First-principles data

| Crystal | System | Theory | Remark | Result |
|---|---|---|---|---|
| NBr⁺ + O + 2e⁻ channel in electron ionization of gaseous BrNO | - | B2GP-PLYP-D3(BJ)//ωB97X-D3(BJ) | not checked against measurements; spin-contaminated | thermochemical onset at 0 K 16.00 eV |
| surface-fluorinated bixbyite Y<sub>2</sub>O<sub>3</sub>(111) (F coverage: 3.1 atoms/nm²) | reaction Y* + 3 F* + SiCl4(g) → Y vacancy + YF2Cl(g) + SiFCl3(g) at a top Y atom (originally bonded to 3 O and 3 F), in-plane supercell area: 1.94 nm2 | r²SCAN+rVV10 | this method missed its lab check on which materials etch | ΔE<sub>rxn</sub> per atom removed (overall reaction) 8.20 eV |